LaYAl2O6 (P4/mmm) | SevenNet-l3i5 (machine-learned potential) | minimum optical phonon frequency ω_min at the Γ point (imaginary modes negative): -162.4 cm-1
MoSSe (P-6m2), +2% [11-20] uniaxial strain | rev-vdW-DF2 | lattice constant a: 3.237 angstrom | length of lattice vector c: 12.63 angstrom | ρ: 5.925 g/cm3 | avg. NN distance rNN: 2.470 angstrom | shortest S–neighbor distance in the first coordination shell: 2.419 angstrom | longest center-to-vertex distance in the S coordination polyhedron: 2.437 angstrom
NaAgTa2O6 (R3) | PBEsol | ρ: 8.192 g/cm3 | avg. NN distance rNN: 2.064 angstrom | lattice constant a: 5.494 angstrom | length of lattice vector c: 13.70 angstrom | ⟨d⟩ from the Na site to its 6 NNs: 2.591 angstrom
HfTi3Si4 (Pmn2_1) | LDA | lattice constant a: 3.626 angstrom | unit-cell edge length b: 12.99 angstrom | length of lattice vector c: 4.994 angstrom | ρ: 6.132 g/cm3 | avg. NN distance rNN: 2.472 angstrom | shortest Si–neighbor distance in the first coordination shell: 2.387 angstrom